Compound  Symmetry  Case  Theory  Remark  Result
zinc(II) oxide  P6$_{3}$mc  wurtzite, uniaxial strain perpendicular to the (11$\bar{2}$0) plane, in-plane lattice parameters fixed  r2SCAN meta-GGA  past the first instability in r2SCAN; on a coarse k-mesh that may miss the band edges  energy gap E$_{g}$ at the strain of maximum r2SCAN stress 0.79 eV
boron arsenide  F$\bar{4}$3m  (111)[11$\bar{2}$] shear with a fixed superimposed hydrostatic pressure of 8 GPa, other stresses relaxed to their hydrostatic values, stress and strain in excess of the hydrostatic preload  HSE06 on r2SCAN geometries  on a coarse k-mesh that may miss the band edges  energy gap E$_{g}$ at the strain of maximum r2SCAN stress 0.00 eV
phosphorus  Cmce  (010) cleavage, black-phosphorus type, axes a < c < b, cleaved between planes 3.22 Å apart  r2SCAN+rVV10  on a k-mesh that may miss the band edges  computed band gap of the widely separated, unrelaxed cleaved halves 0.32 eV
BeTe  F-43m  in tension along [111], other stresses relaxed  r2SCAN meta-GGA  on a coarse k-mesh that may miss the band edges  energy gap E$_{g}$ at the strain of maximum r2SCAN stress 2.27 eV
tungsten disulphide  P6$_{3}$/mmc  2H polytype, [10$\bar{1}$0] uniaxial tension, all other stress components zero  r2SCAN+rVV10  on a k-mesh that may miss the band edges  computed band gap at 12.5% tensile strain 0.51 eV; computed band gap at 15% tensile strain 0.45 eV; computed band gap at 17.5% tensile strain 0.42 eV; computed band gap at 20% tensile strain 0.42 eV; computed band gap at 22.5% tensile strain 0.42 eV; computed band gap at 25% tensile strain 0.45 eV
aluminum arsenide  F$\bar{4}$3m  uniaxial tension along [100] superimposed on a constant hydrostatic pressure of 8 GPa, other stress components relaxed, stress and strain relative to the hydrostatic state  r2SCAN meta-GGA  past the first instability in r2SCAN; on a coarse k-mesh that may miss the band edges  energy gap E$_{g}$ at the strain of maximum r2SCAN stress 0.00 eV
lead(II) telluride  Fm$\bar{3}$m  (111) cleavage, complementary Te- and Pb-terminated surfaces, initial interplanar distance 1.89 Å at the cleavage plane  r2SCAN meta-GGA  on a k-mesh that may miss the band edges  computed band-gap energy at an unrelaxed cleavage opening of 1.05 Å 0.46 eV; computed band-gap energy at an unrelaxed cleavage opening of 1.4 Å 0.11 eV; computed band-gap energy at an unrelaxed cleavage opening of 1.9 Å 0.00 eV; computed band-gap energy at an unrelaxed cleavage opening of 2.6 Å 0.00 eV; computed band-gap energy at an unrelaxed cleavage opening of 3.6 Å 0.00 eV
indium(III) phosphide  F$\bar{4}$3m  ordered Sb-for-P substitution (1 per 8 P sites), neutral In$_{8}$P$_{7}$Sb supercell, space group F$\bar{4}$3m, (111)[11$\bar{2}$] shear, all other stress components relaxed  HSE06 on r2SCAN geometries  on a coarse k-mesh that may miss the band edges  bandgap between the highest occupied and lowest unoccupied states at the maximum of the r2SCAN stress–strain curve (zero if the guest species contributes free carriers) 0.00 eV
titania  P4$_{2}$/mnm  rutile type, tensile loading in the [001] direction, transverse and shear stresses relaxed  r2SCAN meta-GGA  on a k-mesh that may miss the band edges; past the first instability in r2SCAN  computed band gap at 45% tensile strain 1.23 eV
stannic oxide  P4$_{2}$/mnm  rutile type, shear system (110)[001], other stress components held at zero  HSE06 on r2SCAN geometries  on a coarse k-mesh that may miss the band edges  energy gap E$_{g}$ at the strain of maximum r2SCAN stress 2.11 eV
magnesium aluminum oxide  Fd$\bar{3}$m  (111) cleavage, spinel structure, cut between atomic planes 0.58 Å apart, Mg outermost on one side and Al on the other  r2SCAN meta-GGA  may depend on the slab's thickness; on a k-mesh that may miss the band edges  computed band gap of the widely separated, unrelaxed cleaved halves 0.00 eV
ditungsten nitride  I4$_{1}$/amd  suspended 0.55 nm diameter [110]-oriented nanowire, W$_{8}$N$_{4}$ per period, 12 atoms in total  RPBE on rescaled r2SCAN geometries  partly reconstructed from the ideal cut; functionals differ widely on its moments; its moments gain little, and may vanish with more k-points  computed E$_{g}$ 0.05 eV